DFT results

crystal & space group & system & method & remark & surface energy per unit area [J/m2] \\
\hline
cubic CaRu3C & Pm-3m & (100) slab & r2SCAN meta-GGA & - & 1.95 \\
orthorhombic BaNH & Pnma & (001) slab & r2SCAN+rVV10 & - & 0.54 \\
trigonal KAlPH & P3m1 & (11-22) slab & r2SCAN+rVV10 & - & 0.72 \\
cubic PaOs3 & Pm-3m & (111) slab & DFT (PBE) & - & 2.06 \\
orthorhombic Th2CoSi3 & Imm2 & (101) slab, spin-unpolarized & r2SCAN+rVV10 & - & 1.76 \\
tetragonal CsPd2PbSn & I4mm & (103) slab & DFT (PBE) & perhaps lowered by a distortion & 0.30 \\
CrB-type VB & - & (131) slab & DFT (PBE) & - & 3.72 \\
LiBi3O6 & R3 & (0001) surface & r2SCAN+rVV10 & may be polar & 0.77 \\
trigonal BaGaPbH & P3m1 & (0001) slab & r2SCAN+rVV10 & - & 0.83 \\
orthorhombic HfIrSi & Pnma & (100) slab & r2SCAN meta-GGA & - & 2.46 \\
monoclinic RhPt2Zn & P2/m & (001) slab & r2SCAN meta-GGA & - & 1.51 \\
cubic Mg2RuH6 & Fm-3m & (111) slab & r2SCAN+rVV10 & - & 0.63 \\
trigonal Ir3PtB & P-3m1 & (0001) slab & r2SCAN meta-GGA & - & 1.76 \\
tetragonal KHf3Sb2 & P4/mmm & (001) slab, differently terminated & r2SCAN+rVV10 & - & 0.74 \\
orthorhombic CaYPtGe & Amm2 & (111) slab & r2SCAN meta-GGA & - & 0.93 \\
tetragonal HfTiGe2S2 & P4/nmm & (001) slab & r2SCAN meta-GGA & - & 0.44 \\
CaIr2Ge2 & I4/mmm & (001) surface & r2SCAN+rVV10 & - & 1.25 \\
cubic Pb2MgWO6 & - & (110) slab & r2SCAN meta-GGA & - & 0.83 \\
NiSi2 & Fm-3m & (110) surface, no spin & r2SCAN+rVV10 & - & 1.44 \\
orthorhombic CaAg2 & Imma & (121) slab & r2SCAN meta-GGA & - & 0.73 \\
hexagonal MoN2 & P-6m2 & (0001) slab & r2SCAN+rVV10 & - & 2.41 \\
tetragonal BaAg2Sn2 & I4/mmm & (112) slab & DFT (PBE) & - & 0.55 \\
alpha-MgCl2 & R-3m & (0001) surface & r2SCAN+rVV10 & - & 0.10 \\
CaCuSb & P63/mmc & (0001) surface & r2SCAN+rVV10 & - & 1.06 \\